Computed values

Crystal  Space group  Method  Result
RbV₃Sb₅  P6/mmm  r2SCAN+rVV10  maximum on-site magnetic moment 1.17 Bohr magnetons; unsigned degree of spin polarisation at E_F 34 %
EuMnO₂  P4/mmm  DFT (r2SCAN)  maximum on-site magnetic moment 6.58 Bohr magnetons; volume magnetization μ_0M 0.67 T
Sr₂FeAlO₅  P1  r2SCAN+U  maximum on-site magnetic moment 3.98 Bohr magnetons; volume magnetization μ_0M 0.00 T; energy by which FM order is favored over the best competing order -44.6 meV per magnetic atom
Mn₃NiC  Pm3̄m  DFT (r2SCAN)  maximum on-site magnetic moment 2.93 Bohr magnetons; volume magnetization μ_0M 0.00 T; unsigned degree of spin polarisation at E_F 0.0 %; energy by which FM order is favored over the best competing order -28 meV per magnetic atom